transition-state theory on ωB97M-V//r2SCAN+rVV10 run on α-cristobalite SiO2(101) with 4.9 NH2 per nm², reaction N-H* + HfCl4 → N-HfCl3* + HCl (first ligand exchange), 1.63 nm² cell (remark: r2SCAN+rVV10 missed its lab check on barriers; the products lie above the transition state; the surface is metastable, as it has a lower form) finished: log10 of the rate constant of crossing the barrier in s⁻¹ (from the adsorbed state, 100 °C) = -3.6, log10 of the rate constant of crossing the barrier in s⁻¹ (from the adsorbed state, 200 °C) = -0.3, log10 of the rate constant of crossing the barrier in s⁻¹ (from the adsorbed state, 300 °C) = 1.9, log10 of the rate constant of crossing the barrier in s⁻¹ (from the adsorbed state, 400 °C) = 3.4
transition-state theory on RPBE//r2SCAN+rVV10 run on otherwise clean Si(001)-(2×1) with all first-layer atoms being Ge, reaction SiCl3* → SiCl2* + Cl* (decomposition of an adsorbed fragment; the group's Cl moves to a surface Ge atom that is two bonds from its site, and its Si atom bonds to a surface Ge atom that is two bonds from its site) at the two atoms of one dimer (Ge-SiCl3 and Ge-Cl), 2.36 nm² slab cell (remark: r2SCAN+rVV10 missed its lab check on barriers; a state with two lone dangling bonds may have a lower, spin-polarized form) finished: log10 of the rate constant of crossing the barrier in s⁻¹ (400 °C) = 3.7, log10 of the rate constant of crossing the barrier in s⁻¹ (600 °C) = 5.9, log10 of the rate constant of crossing the barrier in s⁻¹ (800 °C) = 7.2, log10 of the rate constant of crossing the barrier in s⁻¹ (1000 °C) = 8.2
transition-state theory on HSE06-D3(BJ)//r2SCAN+rVV10 with a ωB97M-V cluster correction run on otherwise H-terminated Si(110), reaction Ge2H6(g) → Ge2H5* + H* (dissociative adsorption) at two bonded surface atoms (bare Si and bare Si), 1.25 nm² slab cell (remark: r2SCAN+rVV10 missed its lab check on barriers) finished: log10 of the rate constant of crossing the barrier in s⁻¹ (from the adsorbed state, 800 °C) = 9.9, log10 of the rate constant of crossing the barrier in s⁻¹ (from the adsorbed state, 1000 °C) = 10.3